Computed values

formula  functional  remark  thermochemical threshold energy at 0 K [eV]
gas-phase electron-impact dissociative ionization (TaF5)2 + e⁻ → TaF5⁺ + TaF5 + 2e⁻  PBE0-D3(BJ)//ωB97X-D3(BJ)  not checked against measurements  14.24
the gas-phase dissociative ionization e⁻ + TiCl3(NCO) → TiCl2(NCO) + Cl⁺ + 2 e⁻  r²SCAN-D4//ωB97X-D3(BJ)  not checked against measurements  17.25
gas-phase dissociative electron attachment e⁻ + InEt2Cl → InEt2⁻ + Cl  ωB97M-V//ωB97X-D3(BJ)  not checked against measurements  3.11
dissociative ionization of gaseous GaH3(PH3) into GaH2(PH3) + H⁺ + 2 e⁻ by electron impact  ωB97M-V//ωB97X-D3(BJ)  not checked against measurements  16.89
gas-phase dissociative ionization e⁻ + SiEt3 → SiEt2 + C2H5⁺ + 2 e⁻  ωB97M-V//ωB97X-D3(BJ)  not checked against measurements  10.39
electron ionization of gaseous Pd(CO)2 with neutral loss of Pd(CO) to leave CO⁺ and 2 free electrons  r²SCAN-D4//ωB97X-D3(BJ)  not checked against measurements  15.50
gas-phase dissociative ionization e⁻ + WO2Me2 → W(O)Me2 + O⁺ + 2 e⁻  ωB97M-V//ωB97X-D3(BJ)  not checked against measurements; a ground state's spin is unsure  21.33
gas-phase dissociative ionization e⁻ + MoCp(allyl) → MoCp + allyl⁺ + 2 e⁻  r²SCAN-D4//ωB97X-D3(BJ)  not checked against measurements; a ground state's spin is unsure  11.73
gas-phase dissociative ionization e⁻ + TiCpCl3 → TiCpCl2⁺ + Cl + 2 e⁻  PBE0-D3(BJ)//ωB97X-D3(BJ)  not checked against measurements  11.28
dissociative ionization of gaseous POBr into PBr + O⁺ + 2 e⁻ by electron impact  B2GP-PLYP-D3(BJ)//ωB97X-D3(BJ)  not checked against measurements  20.01
dissociative ionization of gaseous PHBr2 into PBr2 + H⁺ + 2 e⁻ by electron impact  r²SCAN-D4//ωB97X-D3(BJ)  not checked against measurements  16.49
gas-phase dissociative ionization e⁻ + BCl(NMe2) → BCl⁺ + NMe2 + 2 e⁻  r²SCAN-D4//ωB97X-D3(BJ)  not checked against measurements  13.41
gas-phase dissociative ionization e⁻ + InMe(OiPr) → In(OiPr)⁺ + CH3 + 2 e⁻  PBE0-D3(BJ)//ωB97X-D3(BJ)  not checked against measurements  8.74
the gas-phase dissociative electron attachment e⁻ + NiO(OH) → NiO⁻ + OH  r²SCAN-D4//ωB97X-D3(BJ)  not checked against measurements; a ground state's spin is unsure  2.06
the gas-phase dissociative ionization e⁻ + MoH(CO)5 → MoH(CO)4 + CO⁺ + 2 e⁻  r²SCAN-D4//ωB97X-D3(BJ)  not checked against measurements  15.39
gas-phase dissociative electron attachment e⁻ + AlMe2(OMe) → AlMe(OMe)⁻ + CH3  r²SCAN-D4//ωB97X-D3(BJ)  not checked against measurements  2.30